{"formula": "gaseous CoFCl2", "case": "name: dichlorofluorocobalt", "xc": "ωB97X-D3(BJ)", "Co–F interatomic distance [angstrom]": 1.722, "distance from the cobalt centre to a ligand chlorine atom [angstrom]": 2.084, "Cl–Co–Cl interatomic angle [°]": 119, "angle Cl-Co-F [°]": 121}
{"formula": "gaseous CoF(CO)3⁺", "case": "quartet, cation of: tricarbonylfluorocobalt", "xc": "ωB97X-D3(BJ)", "remark": "a ground state's spin is unsure", "Co–F interatomic distance [angstrom]": 1.732, "distance from the cobalt centre to a ligand carbon atom [angstrom]": 2.096, "C–Co–C interatomic angle [°]": 109, "angle C-Co-F [°]": 110}